Simulation summary

With rev-vdW-DF2, we obtain for TaF4 adsorbed on the Si-terminated TaSi2(10-12) surface precovered with 15.7 Si atoms/nm² (supercell area of 1.53 nm²) (remark: the surface itself rearranges; the layer rearranges into a lower form than its reference; the layer is metastable) a minimum bond length from adsorbed-species tantalum to surface silicon of 2.77 angstrom and a maximum Ta-F bond length within the adsorbate of 1.90 angstrom.